LAK on r2SCAN geometries gives a Zn atom (bonded to 4 O; 2.84 Å from the defect) at interstitial H (charge -1; as H on metal; nearest metals In at 1.8 Å, Zn at 2.0 Å, In at 2.2 Å, In at 2.7 Å and Zn at 2.8 Å) in a-InGaZnO<sub>4</sub> (remark: such values missed their lab check; a learned potential made the glass; usually not the lowest form at this charge) a quadrupole coupling C_Q of ⁶⁷Zn of 26.9 MHz.